reaction Co(CH3N(CH2)CH2CH2N(CH3)CH3)* → Co* + CH3N(CH2)CH2CH2N(CH3)CH3* on Al/Co-terminated CoAl(110) precovered with 4.4 AlCl per nm², lateral cell area: 0.91 nm² by r²SCAN+rVV10//rev-vdW-DF2 (remark: the same calculation in rev-vdW-DF2 missed its lab check on clean surfaces' barriers; the energy of spin polarization is rev-vdW-DF2's; a lower path may have been missed; DFT didn't follow the whole path; the slab's lower magnetic state isn't used) -> activation barrier from the adsorbed reactant 1.41 eV, reverse activation barrier from the separately adsorbed products 0.93 eV
the reaction Hf(NH3)Cl3* → Hf(NH2)Cl3* + H* on Hf/N-terminated HfN(100) by RPBE//rev-vdW-DF2 (remark: the barrier may be too low, as DFT didn't follow the whole path) -> activation barrier from the adsorbed reactant 0.29 eV
the reaction Si2Cl6* → SiCl2SiCl3* + Cl* on Si-terminated IrSi(011) (axes b < a < c) precovered with 5.1 F per nm², 1.57 nm² cell by rev-vdW-DF2 (remark: this method missed its lab check on clean surfaces' barriers; the saddle has no imaginary mode on a rigid slab) -> activation barrier from the adsorbed reactant 1.40 eV, energy of the transition state relative to the gas-phase reactant 0.86 eV
the reaction Ru(tmm)(CO)3* → Ru(CH2C(CH)CH2)(CO)3* + H* on Al-terminated RuAl(100) precovered with 5.0 C2H5 per nm², 1.61 nm² cell, tmm: trimethylenemethane by rev-vdW-DF2 (remark: this method missed its lab check on clean surfaces' barriers) -> activation barrier from the adsorbed reactant 2.49 eV, energy of the transition state relative to the gas-phase reactant 2.14 eV